Simulation summary

Within DFT-r2SCAN, V2Rh5Ga (space group Pbam) is found to have an average partial charge on vanadium by Bader partitioning of 1.27 e, an average partial charge on rhodium by Bader partitioning of -0.60 e and an average partial charge on gallium by Bader partitioning of 0.47 e.

ScTi2Zn2 (space group C2/m) was studied in DFT-r2SCAN, where its average partial charge on scandium by Bader partitioning equals 1.34 e, its average partial charge on titanium by Bader partitioning equals 0.51 e and its average partial charge on zinc by Bader partitioning equals -1.18 e.

Within DFT-r2SCAN, HfNiPd2 (space group P4/mmm) is found to have an average partial charge on hafnium by Bader partitioning of 1.78 e, an average partial charge on nickel by Bader partitioning of -0.32 e and an average partial charge on palladium by Bader partitioning of -0.73 e.

ErNi9In2 (space group P4/mbm) was studied in DFT-r2SCAN, where its average partial charge on erbium by Bader partitioning equals 1.66 e, its average partial charge on nickel by Bader partitioning equals -0.28 e and its average partial charge on indium by Bader partitioning equals 0.41 e.

Within r2SCAN+rVV10, BaSrSiS4 (space group P21/m) is found to have an average partial charge on barium by Bader partitioning of 1.54 e, an average partial charge on strontium by Bader partitioning of 1.56 e, an average partial charge on silicon by Bader partitioning of 2.71 e and an average partial charge on sulfur by Bader partitioning of -1.45 e.

CdGaCl5 (space group C2/c) was studied in r2SCAN+rVV10, where its average partial charge on cadmium by Bader partitioning equals 1.25 e, its average partial charge on gallium by Bader partitioning equals 1.66 e and its average partial charge on chlorine by Bader partitioning equals -0.58 e.

Within DFT-r2SCAN, Nb2Fe5GeB2 (space group P4/mbm) is found to have an average partial charge on niobium by Bader partitioning of 1.25 e, an average partial charge on iron by Bader partitioning of -0.12 e, an average partial charge on germanium by Bader partitioning of -0.31 e and an average partial charge on boron by Bader partitioning of -0.78 e.

Within DFT-r2SCAN, HfZr2FeRh2Al3 (space group Amm2) is found to have an average partial charge on hafnium by Bader partitioning of 1.56 e, an average partial charge on zirconium by Bader partitioning of 1.53 e, an average partial charge on iron by Bader partitioning of -2.69 e, an average partial charge on rhodium by Bader partitioning of -2.51 e and an average partial charge on aluminum by Bader partitioning of 1.03 e.

DyOsB4 (space group Pbam) was studied in DFT-r2SCAN, where its average partial charge on dysprosium by Bader partitioning equals 1.72 e, its average partial charge on osmium by Bader partitioning equals -0.07 e and its average partial charge on boron by Bader partitioning equals -0.41 e.

Within DFT-r2SCAN, Sr3SiO5 (space group I4/mcm) is found to have an average partial charge on strontium by Bader partitioning of 1.60 e, an average partial charge on silicon by Bader partitioning of 3.29 e and an average partial charge on oxygen by Bader partitioning of -1.62 e.

Tl3Mg2ZnF9 (space group P-3m1) was studied in DFT-r2SCAN, where its average partial charge on thallium by Bader partitioning equals 0.88 e, its average partial charge on magnesium by Bader partitioning equals 1.80 e, its average partial charge on zinc by Bader partitioning equals 1.52 e and its average partial charge on fluorine by Bader partitioning equals -0.86 e.

Nb6MoPt (space group Pm-3) was studied in DFT-r2SCAN, where its average partial charge on niobium by Bader partitioning equals 0.53 e, its average partial charge on molybdenum by Bader partitioning equals -1.04 e and its average partial charge on platinum by Bader partitioning equals -2.14 e.

ordered YNi2As0.5P1.5 (space group P-4m2) was studied in DFT-r2SCAN, where its average partial charge on yttrium by Bader partitioning equals 1.77 e, its average partial charge on nickel by Bader partitioning equals -0.16 e, its average partial charge on arsenic by Bader partitioning equals -0.39 e and its average partial charge on phosphorus by Bader partitioning equals -0.84 e.

Within DFT-r2SCAN, SnP2O6 (space group Cc) is found to have an average partial charge on tin by Bader partitioning of 1.59 e, an average partial charge on phosphorus by Bader partitioning of 3.87 e and an average partial charge on oxygen by Bader partitioning of -1.55 e.

Within DFT-r2SCAN, Er2Te4O11 (space group C2/c) is found to have an average partial charge on erbium by Bader partitioning of 2.29 e, an average partial charge on tellurium by Bader partitioning of 2.36 e and an average partial charge on oxygen by Bader partitioning of -1.28 e.

Within DFT-r2SCAN, Sr2Pt12Ge7 (space group P-6) is found to have an average partial charge on strontium by Bader partitioning of 1.41 e, an average partial charge on platinum by Bader partitioning of -0.58 e and an average partial charge on germanium by Bader partitioning of 0.59 e.

C14H40N6O16 (space group P-1) was studied in r2SCAN+rVV10, where its average partial charge on carbon by Bader partitioning equals 0.91 e, its average partial charge on hydrogen by Bader partitioning equals 0.36 e, its average partial charge on oxygen by Bader partitioning equals -1.27 e and its average partial charge on nitrogen by Bader partitioning equals -1.17 e.

Within DFT-r2SCAN, Zr2NiIr3Si4 (space group P-4m2) is found to have an average partial charge on zirconium by Bader partitioning of 1.77 e, an average partial charge on nickel by Bader partitioning of -0.31 e, an average partial charge on iridium by Bader partitioning of -2.51 e and an average partial charge on silicon by Bader partitioning of 1.08 e.

Sr3Au2Ge2 (space group C2/m) was studied in DFT-r2SCAN, where its average partial charge on strontium by Bader partitioning equals 1.38 e, its average partial charge on gold by Bader partitioning equals -0.97 e and its average partial charge on germanium by Bader partitioning equals -1.11 e.

Within DFT-r2SCAN, BaNi2In3 (space group Cmcm) is found to have an average partial charge on barium by Bader partitioning of 1.13 e, an average partial charge on nickel by Bader partitioning of -0.44 e and an average partial charge on indium by Bader partitioning of -0.08 e.

C4H12N6O4S2 (space group C2/c) was studied in r2SCAN+rVV10, where its average partial charge on carbon by Bader partitioning equals 0.79 e, its average partial charge on hydrogen by Bader partitioning equals 0.59 e, its average partial charge on oxygen by Bader partitioning equals -1.27 e, its average partial charge on nitrogen by Bader partitioning equals -0.95 e and its average partial charge on sulfur by Bader partitioning equals 0.28 e.

Within r2SCAN+rVV10, C13H15NO5 (space group P-1) is found to have an average partial charge on carbon by Bader partitioning of 0.40 e, an average partial charge on hydrogen by Bader partitioning of 0.14 e, an average partial charge on oxygen by Bader partitioning of -1.23 e and an average partial charge on nitrogen by Bader partitioning of -1.15 e.

Within DFT-r2SCAN, CsZnF4 (space group C2/c) is found to have an average partial charge on cesium by Bader partitioning of 0.94 e, an average partial charge on zinc by Bader partitioning of 1.74 e and an average partial charge on fluorine by Bader partitioning of -0.67 e.

Within DFT-r2SCAN, Zr2CoAs (space group Amm2) is found to have an average partial charge on zirconium by Bader partitioning of 1.42 e, an average partial charge on cobalt by Bader partitioning of -1.19 e and an average partial charge on arsenic by Bader partitioning of -1.64 e.

Within DFT-r2SCAN, CuCr2S4 (space group Fd-3m) is found to have an average partial charge on copper by Bader partitioning of 0.65 e, an average partial charge on chromium by Bader partitioning of 1.39 e and an average partial charge on sulfur by Bader partitioning of -0.86 e.

Within DFT-r2SCAN, Cs2RbAu3 (space group P4/mmm) is found to have an average partial charge on cesium by Bader partitioning of 0.77 e, an average partial charge on rubidium by Bader partitioning of 0.78 e and an average partial charge on gold by Bader partitioning of -0.77 e.

Within DFT-r2SCAN, CaGa4 (space group I4/mmm) is found to have an average partial charge on calcium by Bader partitioning of 1.41 e and an average partial charge on gallium by Bader partitioning of -0.35 e.

Zr5Ir2 (space group C2/c) was studied in DFT-r2SCAN, where its average partial charge on zirconium by Bader partitioning equals 1.20 e and its average partial charge on iridium by Bader partitioning equals -2.99 e.

Mg5Pd (space group P-62m) was studied in DFT-r2SCAN, where its average partial charge on magnesium by Bader partitioning equals 1.26 e and its average partial charge on palladium by Bader partitioning equals -4.19 e.

Within DFT-r2SCAN, KAu4Sn2 (space group I-4c2) is found to have an average partial charge on potassium by Bader partitioning of 0.79 e, an average partial charge on gold by Bader partitioning of -0.53 e and an average partial charge on tin by Bader partitioning of 0.66 e.

Within DFT-r2SCAN, LaScNi2Si4 (space group Amm2) is found to have an average partial charge on lanthanum by Bader partitioning of 1.43 e, an average partial charge on scandium by Bader partitioning of 1.62 e, an average partial charge on nickel by Bader partitioning of -0.95 e and an average partial charge on silicon by Bader partitioning of -0.28 e.

CaRu2Si2 (space group Fddd) was studied in DFT-r2SCAN, where its average partial charge on calcium by Bader partitioning equals 1.48 e, its average partial charge on ruthenium by Bader partitioning equals -1.39 e and its average partial charge on silicon by Bader partitioning equals 0.65 e.